DFT results

m-HfO<sub>2</sub>, Sn replacing Hf complexed with Ta replacing Hf, charge 0, spin 1/2, about C1 symmetry, nucleus: O with 1 Ta at 2.10 Å, 2 Hf at 2.14 to 2.23 Å and 1 Sn at 2.41 Å, 2.41 Å from the atom with the most spin by HSE06 (remark: this charge is never the stable one) -> ¹⁷O A<sub>iso</sub> -47.0 MHz, ¹⁷O anisotropic HFCC A<sub>aniso</sub> (A∥ = A<sub>iso</sub> + 2A_aniso) -4.14 MHz, atomic spin population (Voronoi partitioning) 0.051 electrons, N<sub>s</sub>↑ − N<sub>s</sub>↓ in the atom's PAW sphere 0.005 electrons, p-projected spin magnetization within the atom's PAW sphere 0.017 electrons